Computed values

formula  space group  method  result
Y2Ni2Au  Cmmm  r2SCAN  ρλ along the worst axis 13.8 ×10⁻¹⁶ Ω m²
Cu2GeTe2Se  Imm2  r2SCAN+rVV10  ρλ along the worst axis 74.1 ×10⁻¹⁶ Ω m²
AgNiBr4  P2/m  r2SCAN+U+rVV10  ρλ along the worst axis 73.5 ×10⁻¹⁶ Ω m²; spin polarization P of the electric current -99 %
SrLa2GeN  P4/mmm  r2SCAN+rVV10  ρλ along the worst axis 27.3 ×10⁻¹⁶ Ω m²
lutetium tetraboride (LuB4)  P4/mbm  r2SCAN  ρλ along the worst axis 39.9 ×10⁻¹⁶ Ω m²
V2Ni5Ru  Pbam  r2SCAN  ρλ along the worst axis 29.6 ×10⁻¹⁶ Ω m²
BaLaAu2  P4/mmm  r2SCAN  ρλ along the worst axis 14.1 ×10⁻¹⁶ Ω m²
Sc3Cu4Ga2  C2/m  r2SCAN  ρλ along the worst axis 21.5 ×10⁻¹⁶ Ω m²
AgIn4Ga  I4/mcm  r2SCAN  ρλ along the worst axis 13.8 ×10⁻¹⁶ Ω m²
Ba8PtIn2  C2/m  r2SCAN  ρλ along the worst axis 104 ×10⁻¹⁶ Ω m²; spin polarization P of the electric current 35 %
MgPtAg2  P4/mmm  r2SCAN  ρλ along the worst axis 16.8 ×10⁻¹⁶ Ω m²
LaPd4Al8  I4/mmm  r2SCAN  ρλ along the worst axis 18.9 ×10⁻¹⁶ Ω m²
Sr3Pd2Si4  C2/m  r2SCAN  ρλ along the worst axis 190 ×10⁻¹⁶ Ω m²
La6InGe2  Immm  r2SCAN  ρλ along the worst axis 83.3 ×10⁻¹⁶ Ω m²; spin polarization P of the electric current -6 %
La5As4Br  I4/m  r2SCAN+rVV10  ρλ along the worst axis 27.2 ×10⁻¹⁶ Ω m²
Sr3Cu2O7  I4/mmm  r2SCAN  ρλ along the worst axis 144 ×10⁻¹⁶ Ω m²; spin polarization P of the electric current 4 %
BaIr2B2  Fddd  r2SCAN  ρλ along the worst axis 39.8 ×10⁻¹⁶ Ω m²
zirconium dialuminide (ZrAl2)  P6_3/mmc  r2SCAN  ρλ along the worst axis 60.7 ×10⁻¹⁶ Ω m²
La2Ni3Sb4  P-4m2  r2SCAN  ρλ along the worst axis 27.8 ×10⁻¹⁶ Ω m²
Ca4In2O  I4_1/amd  r2SCAN  ρλ along the worst axis 206 ×10⁻¹⁶ Ω m²
PtCu5Zn6  Cmmm  r2SCAN  ρλ along the worst axis 9.75 ×10⁻¹⁶ Ω m²
Pd3Cd2In  Cmmm  r2SCAN  ρλ along the worst axis 10.2 ×10⁻¹⁶ Ω m²
Ba3YTe4  Cmmm  r2SCAN+rVV10  ρλ along the worst axis 42.8 ×10⁻¹⁶ Ω m²
Mg8RuGa2  C2/m  r2SCAN  ρλ along the worst axis 20.1 ×10⁻¹⁶ Ω m²
NbNiRuPt  Pmmm  r2SCAN  ρλ along the worst axis 22.3 ×10⁻¹⁶ Ω m²; spin polarization P of the electric current -27 %
Ba2MgPt2Sn3  Cm  r2SCAN  ρλ along the worst axis 56.5 ×10⁻¹⁶ Ω m²
LaMgN3  P-1  r2SCAN  ρλ along the worst axis 350 ×10⁻¹⁶ Ω m²
Hf3Pd  Cmcm  r2SCAN  ρλ along the worst axis 30.1 ×10⁻¹⁶ Ω m²
V10Fe  C2/m  r2SCAN  ρλ along the worst axis 9.78 ×10⁻¹⁶ Ω m²; spin polarization P of the electric current 26 %
La4SiSbN  Cmcm  r2SCAN+rVV10  ρλ along the worst axis 55.8 ×10⁻¹⁶ Ω m²; spin polarization P of the electric current 2 %
Mn2FeAlC  P4/mmm  r2SCAN  ρλ along the worst axis 30.8 ×10⁻¹⁶ Ω m²
HfTiNi2Cu2Al2  P-4m2  r2SCAN  ρλ along the worst axis 16.5 ×10⁻¹⁶ Ω m²